We ran HISS on a (010)-oriented surface of Ba4 Ca3 Sr2 (space group C2/m, no. 12) (9.3 Å slab) and found that its average DOS within approximately ±0.2 eV of the Fermi level is 1.387 states/eV per atom.